First-principles data

Calculations on Ga₂SeTe₂ [#9] with PBEsol yield an energy of formation of -0.36 eV/atom.
With r2SCAN, we obtain for TlCuBiCl6 [C2] an energy of formation of -1.02 eV/atom.
Calculations on orthorhombic Ba2SiO4 [Pnma] with MACE-MPA-0 (machine-learned potential) yield an energy of formation of -3.11 eV/atom. Experiment gives it a formation enthalpy of -544.8 kcal/mol.
With PBEsol, we obtain for AlCu₂Ni [#160] an energy of formation of -0.10 eV/atom.
With PBEsol, we obtain for Pt₃Pd₅Te₁₂ [#6] an energy of formation of -0.36 eV/atom.
Calculations on an isolated sheet of SnHf₂S₆ [#162] (thickness 1 layer) with PET-OMat-S+D3(BJ) (machine-learned potential) yield an energy of formation of -1.18 eV/atom.
Calculations on ZrTi2AgN [P4/mmm] with r²SCAN+SOC yield an energy of formation of -0.85 eV/atom.
With AM05, we obtain for PdBaSe₂ [#63] an energy of formation of -1.15 eV/atom.
Calculations on CuNi₈ [#139] with r2SCAN yield an energy of formation of 0.03 eV/atom.
With r²SCAN+rVV10, we obtain for SnIn₂O₅ [#63] an energy of formation of -1.85 eV/atom.
With r2SCAN, we obtain for WVGeSi₃ [#99] an energy of formation of -0.24 eV/atom.
Calculations on MgSrBaS₂Br₂ [#63] with r2SCAN yield an energy of formation of -2.24 eV/atom.
With PBEsol, we obtain for AgCuCo₈W₂Nb₄ [#69] an energy of formation of 0.04 eV/atom.
With r2SCAN, we obtain for MgCa₂S₃ [#71] an energy of formation of -2.16 eV/atom.
Calculations on Ta2WMoS8 [P-6m2] with r²SCAN+D3(BJ) yield an energy of formation of -1.12 eV/atom.
Calculations on HfTa2MoC4 [I-4m2] with LDA (remark: doubtful: it includes the strain energy of another functional's geometry) yield an energy of formation of -0.58 eV/atom.
With PBEsol, we obtain for Ga₃CoTi₂ [#194] an energy of formation of -0.46 eV/atom.
Calculations on Ga₃AlY₂La₂ [#115] with revTPSS (remark: doubtful: it includes the strain energy of another functional's geometry) yield an energy of formation of -0.56 eV/atom.
Calculations on TaHfS₂Se₂ [#12] with r²SCAN+rVV10+SOC yield an energy of formation of -1.35 eV/atom.
Calculations on Cs₄Cu₂SbBi [#38] with N12 (remark: doubtful: it includes the strain energy of another functional's geometry) yield an energy of formation of -0.14 eV/atom.
Calculations on AlGa₆BN₄As₄ [#1] with r2SCAN yield an energy of formation of -0.27 eV/atom.
With LDA, we obtain for Ta₄Ba₅O₁₅ [#164] (remark: doubtful: it includes the strain energy of another functional's geometry) an energy of formation of -3.54 eV/atom.
With r²SCAN+SOC, we obtain for RhAg₂I₆ [#148] (remark: doubtful: it includes the strain energy of another functional's geometry) an energy of formation of -0.42 eV/atom.
With LDA, we obtain for TiHf₃S₄Se₄ [#6] (remark: doubtful: it includes the strain energy of another functional's geometry) an energy of formation of -1.52 eV/atom.